Computed values

hexagonal TaB$_2$ [P6/mmm], vacancy-assisted iron migration, replacing tantalum, with a tantalum-site vacancy as its partner; RPBE on r2SCAN geometries (remark: not checked against measurements); impurity–vacancy binding energy (positive if attractive): -0.09 eV